Mg3Pd4Al2 (P-3m1) by rev-vdW-DF2 → density of states N(E) averaged over approximately EF ± 0.2 eV 0.374 states/eV per atom